Simulation summary

Task: estimate the MACE-MPA-0 (machine-learned potential) result for LaIr2SnSb (space group #129) (remark: without LO-TO splitting).
Answer: highest phonon wavenumber at q = 0 (without LO–TO splitting) 214 cm^-1

Q: What does PET-MAD-S 1.6 (machine-learned potential) give for La4Y4Sc (space group #139) (remark: without LO-TO splitting)?
A: The highest phonon wavenumber at q = 0 (without LO–TO splitting) is 137 cm^-1.

Task: estimate the MACE-MPA-0 (machine-learned potential) result for CaCo4As2 (space group #136) (remark: without LO-TO splitting).
Answer: highest phonon wavenumber at q = 0 (without LO–TO splitting) 240 cm^-1

Task: estimate the vdW-DF-C09 result for Ca4PtAu (space group #123) (remark: without LO-TO splitting).
Answer: highest phonon wavenumber at q = 0 (without LO–TO splitting) 221 cm^-1

Task: estimate the PET-OMat-S (machine-learned potential) result for La3FeAl3Si2 (space group P-62m) (remark: without LO-TO splitting).
Answer: highest phonon wavenumber at q = 0 (without LO–TO splitting) 289 cm^-1

Task: estimate the PET-OMat-S (machine-learned potential) result for Y3Ag2Al (space group P-3m1) (remark: without LO-TO splitting).
Answer: highest phonon wavenumber at q = 0 (without LO–TO splitting) 233 cm^-1

Task: estimate the MACE-MPA-0 (machine-learned potential) result for Ti6C5O (space group #12) (remark: without LO-TO splitting).
Answer: highest phonon wavenumber at q = 0 (without LO–TO splitting) 706 cm^-1

Task: estimate the PET-MAD-S 1.6 (machine-learned potential) result for TiRhPtAu (space group #119) (remark: without LO-TO splitting).
Answer: highest phonon wavenumber at q = 0 (without LO–TO splitting) 207 cm^-1

Q: What does PET-OMat-S (machine-learned potential) give for V4WRu (space group #123) (remark: without LO-TO splitting)?
A: The highest phonon wavenumber at q = 0 (without LO–TO splitting) is 326 cm^-1.

Q: What does PBEsol give for Sr4Mg3Ag (space group #123) (remark: without LO-TO splitting)?
A: The highest phonon wavenumber at q = 0 (without LO–TO splitting) is 174 cm^-1.

Q: What does MACE-MPA-0 (machine-learned potential) give for In3SbS6 (space group #11) (remark: without LO-TO splitting)?
A: The highest phonon wavenumber at q = 0 (without LO–TO splitting) is 331 cm^-1.

Q: What does SevenNet-0 (machine-learned potential) give for Co2NiCu (space group #156) (remark: without LO-TO splitting)?
A: The highest phonon wavenumber at q = 0 (without LO–TO splitting) is 234 cm^-1.

Q: What does SevenNet-0 (machine-learned potential) give for SrCa4O5 (space group C2/m) (remark: without LO-TO splitting)?
A: The highest phonon wavenumber at q = 0 (without LO–TO splitting) is 433 cm^-1.

Task: estimate the MACE-MPA-0 (machine-learned potential) result for Ni2AuCu8 (space group #12) (remark: without LO-TO splitting).
Answer: highest phonon wavenumber at q = 0 (without LO–TO splitting) 221 cm^-1

Q: What does PET-OMat-S (machine-learned potential) give for Zr4SiC2P (space group #187) (remark: without LO-TO splitting)?
A: The highest phonon wavenumber at q = 0 (without LO–TO splitting) is 512 cm^-1.

Q: What does PBEsol give for Ag2SiTe3 (space group #9) (remark: without LO-TO splitting)?
A: The highest phonon wavenumber at q = 0 (without LO–TO splitting) is 360 cm^-1.

Q: What does PBEsol give for MgSc3Pd2 (space group P4/mmm) (remark: without LO-TO splitting)?
A: The highest phonon wavenumber at q = 0 (without LO–TO splitting) is 286 cm^-1.

Task: estimate the PET-OMat-S (machine-learned potential) result for Ba3Ga2 (space group #15) (remark: without LO-TO splitting).
Answer: highest phonon wavenumber at q = 0 (without LO–TO splitting) 167 cm^-1

Task: estimate the rVV10 result for CrPO5 (space group P4/n) (remark: without LO-TO splitting).
Answer: highest phonon wavenumber at q = 0 (without LO–TO splitting) 1074 cm^-1

Task: estimate the SevenNet-0 (machine-learned potential) result for Sc3Ru2Co (space group #65) (remark: without LO-TO splitting).
Answer: highest phonon wavenumber at q = 0 (without LO–TO splitting) 234 cm^-1

Task: estimate the PBEsol result for NiAgCu2Al6 (space group #156) (remark: without LO-TO splitting).
Answer: highest phonon wavenumber at q = 0 (without LO–TO splitting) 367 cm^-1

Task: estimate the PBEsol result for ZrPdAg (space group #194) (remark: without LO-TO splitting).
Answer: highest phonon wavenumber at q = 0 (without LO–TO splitting) 193 cm^-1

Task: estimate the PBEsol result for ZrAuIn (space group #186) (remark: without LO-TO splitting).
Answer: highest phonon wavenumber at q = 0 (without LO–TO splitting) 189 cm^-1

Q: What does PBEsol give for LaNiAu2 (space group Cmcm) (remark: without LO-TO splitting)?
A: The highest phonon wavenumber at q = 0 (without LO–TO splitting) is 186 cm^-1.

Task: estimate the PET-OMAD-S (machine-learned potential) result for Ca2AuGa (space group Amm2) (remark: without LO-TO splitting).
Answer: highest phonon wavenumber at q = 0 (without LO–TO splitting) 198 cm^-1

Q: What does PET-OMat-S (machine-learned potential) give for CaCoNiSi2 (space group #119) (remark: without LO-TO splitting)?
A: The highest phonon wavenumber at q = 0 (without LO–TO splitting) is 360 cm^-1.

Task: estimate the PET-OMat-S (machine-learned potential) result for Cs4RbCuSb2 (space group #166) (remark: without LO-TO splitting).
Answer: highest phonon wavenumber at q = 0 (without LO–TO splitting) 205 cm^-1

Q: What does PET-OMat-S (machine-learned potential) give for Mn2FePtNi2 (space group #99) (remark: without LO-TO splitting)?
A: The highest phonon wavenumber at q = 0 (without LO–TO splitting) is 250 cm^-1.

Q: What does PBEsol give for ordered Hf0.5Zr0.5N (space group #187) (remark: without LO-TO splitting)?
A: The highest phonon wavenumber at q = 0 (without LO–TO splitting) is 656 cm^-1.

Q: What does PET-OMat-S (machine-learned potential) give for RuAgCu2 (space group #156) (remark: without LO-TO splitting)?
A: The highest phonon wavenumber at q = 0 (without LO–TO splitting) is 234 cm^-1.

Task: estimate the MACE-MPA-0 (machine-learned potential) result for HfMoN (space group #129) (remark: without LO-TO splitting).
Answer: highest phonon wavenumber at q = 0 (without LO–TO splitting) 602 cm^-1

Q: What does PBEsol give for Cd2HgS2Se (space group Imm2) (remark: without LO-TO splitting)?
A: The highest phonon wavenumber at q = 0 (without LO–TO splitting) is 271 cm^-1.